Calculated properties

Formula & Case & Theory & Remark & Electric quadrupole coupling constant C_Q of the O-17 nucleus [MHz] & η (EFG) \\
\hline
amorphous InGaZnO$_{4}$ with a low mass density of 5.53 g cm⁻³ & O atom (bonded to 2 In and 2 Zn; 3.33 Å from the defect) at an O vacancy (charge 0; the missing O was bonded to 3 In and 1 Ga; nearest metals In at 1.7 Å, Ga at 1.8 Å, In at 2.4 Å, In at 2.6 Å and Zn at 3.3 Å) & r2SCAN & such values missed their lab check; a learned potential made the glass & -2.80 & 0.86 \\